Task: estimate the PET-OMAD-S (machine-learned potential) result for Rb2ZnSiTe4 [I-42m].
Answer: elastic constant C44 9.37 GPa, ν (Hill average) 0.252, speed of sound (longitudinal, polycrystalline) 2.644 km s⁻¹, vt (polycrystal) 1.522 km s⁻¹ and θD^el 157.8 K

Task: estimate the HSE06 hybrid DFT result for BaPt2As [I-42d].
Answer: elastic constant C44 9.96 GPa, ν (Hill average) 0.386, speed of sound (longitudinal, polycrystalline) 3.352 km s⁻¹, vt (polycrystal) 1.444 km s⁻¹ and θD^el 160.5 K

Q: What does MACE-MPA-0 (machine-learned potential) give for YPdZn4 [R3m] (remark: doubtful: the cell is unstable against strain in DFT)?
A: The elastic constant C44 is 16.03 GPa, the ν (Hill average) is 0.406, the speed of sound (longitudinal, polycrystalline) is 3.748 km s⁻¹, the vt (polycrystal) is 1.492 km s⁻¹ and the θD^el is 195.4 K.

Q: What does PET-OMAD-S (machine-learned potential) give for HfZrTa2Si2 [I4mm]?
A: The elastic constant C44 is 80.95 GPa and the ν (Hill average) is 0.363.